Calculated properties

Crystal  System  Theory  Remark  Formation energy at the electrode's Fermi level (against fcc Al and N2 molecules) [eV]
substitutional Al on the N site in the TiN(001)/m-HfO2(010)/TiN(001) MIM stack, O-rich by 3.7 per nm²  2.4 Å from the electrode's outer plane at interface 1, at a site bonded to 5 Ti, 9.4×10¹³ per cm²  r²SCAN  one site in one model; the defect moves or rebonds away from this site; includes a wider rearrangement of the stack; not checked against measurements  1.90